Computed values

## ordered Zr0.5Hf0.5N in P4/mmm, neutral Va_N defect (next to 4 Hf and 2 Zr), vs. pure elements, 32 atoms/cell
LDA results
remark: doubtful: it includes the strain energy of another functional's geometry
formation energy: 4.55 eV

## ordered InSe0.5S0.5 in P3m1, two-dimensional (2D) nanosheet, thickness 1 layer
PBE+D3(BJ) results
remark: doubtful
EA: 4.56 eV

## MnNb in Cmmm
PBEsol results
magnetic moment: 0.26 Bohr magnetons per atom

## 2H-SnS2 in P-3m1, sheet, 3 layers
PBE+D3 results
cleavage energy: 0.34 J m-2

## SnCdZnO4 in Pmc21
PBEsol results
calculated bandgap: 0.78 eV

## InGaS3 in R3c, Pb substituting for Ga, 1 in 8
r2SCAN results
remark: doubtful
net spin magnetization integrated over the cell: 0.488 Bohr magnetons
max. atomic spin moment m_s: 0.059 Bohr magnetons

## (001)-oriented B1 YS surface, 10.9 Å thick film
LDA results
remark: doubtful: it includes the strain energy of another functional's geometry
surface energy: 0.91 J m-2

## Sc3B5As8 in Pm
PET-OMat-S (machine-learned potential) results
formation energy from the elements: -0.17 eV atom⁻¹

## SrNdCrO4 in I4mm
PBEsol results
volume per atom: 12.6 Å³/atom

## (010)-oriented ordered Ge0.5Si0.5O2 surface in Cmmm, 6.1 Å thick film
PBE+D3(BJ) results
EA: 5.54 eV

## CdV6Ge in Pm-3
r2SCAN results
remark: doubtful
density of states N(E) averaged over approximately E_F ± 0.4 eV: 1.335 states/eV per atom

## ordered InSe0.25S0.75 in R3m
PBE0 results
remark: doubtful: it includes the strain energy of another functional's geometry
excess enthalpy over a mechanical mixture of R3m InSe and R3m InS: 5.932 meV per atom

## (110)-oriented SnSSe surface in Imma, 5.3 Å thick film
r2SCAN results
EA: 4.67 eV

## NiCoV2Si2 in P-4m2, neutral Co_i defect, vs. pure elements, 24 atoms/cell
PBE results
formation energy: 0.24 eV

## WHfS4 in Pmma
r2SCAN results
calculated bandgap: 0.00 eV

## Na3Li3Bi2 in P-6m2, Se substituting for Bi (next to 2 Li and 9 Na), 1 in 6
LDA results
remark: doubtful
net spin magnetization integrated over the cell: 0.001 Bohr magnetons
max. atomic spin moment m_s: 0.000 Bohr magnetons